Computed values

Crystal & Space group & Case & Functional & avg. Bader charge (2 Mg sites, 2.3 Å from defect center) [e] & avg. Bader charge (2 Mg sites, 2.4 Å from defect center) [e] & avg. Bader charge (4 O sites, 2.4 Å from defect center) [e] & Mg Bader charge (one atom, 3.1 Å from the defect center) [e] & avg. Bader charge (5 O sites, 3.2 Å from defect center) [e] \\
\hline
MgO & Fm-3m & N on O's site next to Sc on Mg's site, charge 0 & DFT (r2SCAN) & 1.66 & 1.66 & -1.61 & 1.66 & -1.66 \\